First-principles data

| formula | system | method | remark | quadrupole coupling C_Q of ¹⁷O [MHz] |
|---|---|---|---|---|
| non-crystalline In–Ga–Zn oxide with [In]:[Ga]:[Zn] = 3:2:1 | O atom (bonded to 2 In, 1 Ga and 1 Zn; 3.19 Å from the defect) at an O vacancy (charge 0; the missing O was bonded to 1 In, 2 Ga and 1 Zn; nearest metals Ga at 1.8 Å, In at 1.8 Å, Zn at 2.5 Å, Ga at 2.5 Å and Ga at 3.5 Å) | HSE06 on r2SCAN geometries | such values missed their lab check; a learned potential made the glass | 2.57 |